Simulation summary

hybrid DFT (HSE06) gives Y4Zn4AlPb in P4/m (-0.8% biaxial strain in the (100) plane) a volume per atom of 22.5 Å^3/atom.